DFT results

formula; symmetry; system; functional; result
orthorhombic YInGaSn; Pmmm, no. 47; Mössbauer hyperfine parameters of 119Sn; r²SCAN; "Sn isomer shift δ (vs. CaSnO₃ or SnO₂) 2.18 mm/s; Sn quadrupole splitting -1.23 mm/s; V_zz at the Sn nucleus 14.9 ×10²¹ V/m²; Sn quadrupolar asymmetry parameter η_Q 0.02"
rhombohedral Ba₂Rh₃Sn; R3̄m, no. 166; Mössbauer hyperfine parameters of 119Sn; r²SCAN; "Sn isomer shift δ (vs. CaSnO₃ or SnO₂) 1.65 mm/s; Sn quadrupole splitting 0.98 mm/s; V_zz at the Sn nucleus -11.8 ×10²¹ V/m²; Sn quadrupolar asymmetry parameter η_Q 0.00"
Ti6SnSb; Pm-3; 119Sn Mössbauer spectrum; r²SCAN; "Sn isomer shift δ (vs. CaSnO₃ or SnO₂) 1.46 mm/s; Sn quadrupole splitting 0.00 mm/s"
tetragonal RhZnSn₄; I4/mcm, no. 140; Mössbauer hyperfine parameters of 119Sn; r²SCAN; "Sn isomer shift δ (vs. CaSnO₃ or SnO₂) 2.39 mm/s; Sn quadrupole splitting -0.37 mm/s; V_zz at the Sn nucleus 4.00 ×10²¹ V/m²; Sn quadrupolar asymmetry parameter η_Q 0.80"
hexagonal PtCuZn₃Sn₂; P6₃/mmc, no. 194; Mössbauer hyperfine parameters of 119Sn; r²SCAN; "Sn isomer shift δ (vs. CaSnO₃ or SnO₂) 1.83 mm/s; Sn quadrupole splitting -0.26 mm/s; V_zz at the Sn nucleus 3.15 ×10²¹ V/m²; Sn quadrupolar asymmetry parameter η_Q 0.00"
tetragonal SrAu₂GaSn; P4/nmm, no. 129; Mössbauer hyperfine parameters of 119Sn; r²SCAN; "Sn isomer shift δ (vs. CaSnO₃ or SnO₂) 2.20 mm/s; Sn quadrupole splitting 1.07 mm/s; V_zz at the Sn nucleus -12.9 ×10²¹ V/m²; Sn quadrupolar asymmetry parameter η_Q 0.00"
rhombohedral NaSnS₂; R3̄m, no. 166; Mössbauer hyperfine parameters of 119Sn; r²SCAN; "Sn isomer shift δ (vs. CaSnO₃ or SnO₂) 2.77 mm/s; Sn quadrupole splitting -0.10 mm/s; V_zz at the Sn nucleus 1.17 ×10²¹ V/m²; Sn quadrupolar asymmetry parameter η_Q 0.00"
orthorhombic CaIrSn; Pnma, no. 62; Mössbauer hyperfine parameters of 119Sn; r²SCAN; "Sn isomer shift δ (vs. CaSnO₃ or SnO₂) 1.66 mm/s; Sn quadrupole splitting -0.84 mm/s; V_zz at the Sn nucleus 9.51 ×10²¹ V/m²; Sn quadrupolar asymmetry parameter η_Q 0.61"
tetragonal In₂SnBi; P4/mmm, no. 123; Mössbauer hyperfine parameters of 119Sn; r2SCAN+rVV10; "Sn isomer shift δ (vs. CaSnO₃ or SnO₂) 2.94 mm/s; Sn quadrupole splitting 0.37 mm/s; V_zz at the Sn nucleus -4.49 ×10²¹ V/m²; Sn quadrupolar asymmetry parameter η_Q 0.00"
SrPd4Sn12; Im-3; 119Sn Mössbauer spectrum; r²SCAN; "Sn isomer shift δ (vs. CaSnO₃ or SnO₂) 2.26 mm/s; Sn quadrupole splitting -0.81 mm/s; V_zz at the Sn nucleus 9.31 ×10²¹ V/m²; Sn quadrupolar asymmetry parameter η_Q 0.57"
Ag4Sn2Te5; R-3m; 119Sn Mössbauer spectrum; r2SCAN+rVV10; "Sn isomer shift δ (vs. CaSnO₃ or SnO₂) 3.33 mm/s; Sn quadrupole splitting -0.08 mm/s; V_zz at the Sn nucleus 0.99 ×10²¹ V/m²; Sn quadrupolar asymmetry parameter η_Q 0.00"
Y3RuPt2InSn2; Amm2; 119Sn Mössbauer spectrum; r²SCAN; "Sn isomer shift δ (vs. CaSnO₃ or SnO₂) 1.69 mm/s; Sn quadrupole splitting -0.08 mm/s; V_zz at the Sn nucleus 1.02 ×10²¹ V/m²; Sn quadrupolar asymmetry parameter η_Q 0.08"